DFT results

Within PBE0-D3(BJ)//ωB97X-D3(BJ), the gas-phase dissociative electron attachment e⁻ + SnMe3(NC4H8) → SnMe2(NC4H8)⁻ + CH3 (ligand: pyrrolidino) (remark: not checked against measurements) is found to have a thermochemical threshold energy at 0 K of 1.11 eV.
Within CCSD(T)//ωB97X-D3(BJ), the electron-impact fragmentation of ClOF gas into the cation ClF⁺ and the atomic anion O⁻ (remark: not checked against measurements) is found to have a thermochemical threshold energy at 0 K of 12.80 eV.
Within r2SCAN-D4//ωB97X-D3(BJ), H atom elimination from C₄H₂ upon gas-phase electron capture to leave the CHCCC⁻ anion (parent molecule: butadiyne) (remark: not checked against measurements) is found to have a thermochemical threshold energy at 0 K of 2.03 eV.
the reaction TiF₂Cl₂(g) + e⁻ → TiF₂Cl⁺(g) + Cl(g) + 2e⁻ was studied in CCSD(T)//ωB97X-D3(BJ) (remark: not checked against measurements; some of this molecule's thresholds have a large triples correction), where its thermochemical threshold energy at 0 K equals 13.24 eV.
the gas-phase dissociative electron attachment e⁻ + Sn(iPr) → Sn⁻ + iPr was studied in B2GP-PLYP-D3(BJ)//ωB97X-D3(BJ) (remark: not checked against measurements), where its thermochemical threshold energy at 0 K equals 0.76 eV.
Within B2GP-PLYP-D3(BJ)//ωB97X-D3(BJ), the gas-phase dissociative ionization e⁻ + GaMeBr2 → GaBr2 + CH3⁺ + 2 e⁻ (remark: not checked against measurements) is found to have a thermochemical threshold energy at 0 K of 12.83 eV.
Within PBE0-D3(BJ)//ωB97X-D3(BJ), the gas-phase dissociative ionization e⁻ + tBuNH2 → CH3C(CH2)(CH3)NH2⁺ (rearranged) + H + 2 e⁻ (parent molecule: tert-butylamine) is found to have a thermochemical threshold energy at 0 K of 9.01 eV.
Within r2SCAN-D4//ωB97X-D3(BJ), the gas-phase dissociative electron attachment e⁻ + TaFCl → TaF + Cl⁻ (remark: not checked against measurements; a ground state's spin is unsure) is found to have a thermochemical threshold energy at 0 K of 1.83 eV.
Within ωB97M-V//ωB97X-D3(BJ), the gas-phase DI process e⁻ + Ge(OH)₂ → 2e⁻ + Ge(OH)⁺ + OH (remark: not checked against measurements) is found to have a thermochemical threshold energy at 0 K of 11.29 eV.
Within ωB97M-V//ωB97X-D3(BJ), the electron-impact fragmentation of CHBrI gas into the cation CHI⁺ and the atomic anion Br⁻ (remark: not checked against measurements) is found to have a thermochemical threshold energy at 0 K of 8.40 eV.
the gas-phase dissociative electron attachment e⁻ + Ir(EtCp)(C2H4)2 → Ir(EtCp)(C2H4)⁻ + C2H4 was studied in ωB97M-V//ωB97X-D3(BJ) (remark: not checked against measurements), where its thermochemical threshold energy at 0 K equals 1.21 eV.
Within B2GP-PLYP-D3(BJ)//ωB97X-D3(BJ), the gas-phase dissociative ionization e⁻ + Ta(NEt)F3 → TaF3 + NEt⁺ (rearranged) + 2 e⁻ (remark: not checked against measurements) is found to have a thermochemical threshold energy at 0 K of 12.93 eV.
Within B2GP-PLYP-D3(BJ)//ωB97X-D3(BJ), the gas-phase dissociative electron attachment e⁻ + GaMe2(NHtBu) → GaMe2⁻ + NHtBu (remark: not checked against measurements) is found to have a thermochemical threshold energy at 0 K of 2.82 eV.
the gas-phase dissociative electron attachment e⁻ + C6H5I → Ph⁻ + I (parent molecule: iodobenzene) was studied in B2GP-PLYP-D3(BJ)//ωB97X-D3(BJ) (remark: not checked against measurements), where its thermochemical threshold energy at 0 K equals 1.84 eV.
Within ωB97M-V//ωB97X-D3(BJ), Cl atom elimination from AlHCl upon gas-phase electron capture to leave the AlH⁻ anion (remark: not checked against measurements) is found to have a thermochemical threshold energy at 0 K of 3.47 eV.
Br atom elimination from ZrOBr₂ upon gas-phase electron capture to leave the ZrOBr⁻ anion was studied in PBE0-D3(BJ)//ωB97X-D3(BJ) (remark: not checked against measurements), where its thermochemical threshold energy at 0 K equals 2.86 eV.